compound	symmetry	case	theory	CQ(¹¹⁵In) [MHz]	asymmetry parameter of the electric-field-gradient (EFG) tensor	site spin magnetisation (Voronoi-cell integration) [electrons]	Ns↑ − Ns↓ in the atom's PAW sphere [electrons]	site-projected net spin of p character (PAW sphere) [electrons]	integrated d spin density inside the atomic PAW sphere [electrons]
bixbyite In2O3	Ia-3	Zn on In's site next to Zr on In's site, charge +1, spin 1/2, on the In site with 6 O at a mean 2.19 Å and the In site with 6 O at a mean 2.19 Å, about C1 symmetry, nucleus: In with 6 O at 2.14 to 2.27 Å, 2.27 Å from the atom with the most spin	DFT-HSE06	172	0.40	-0.005	-0.002	-0.004	-0.001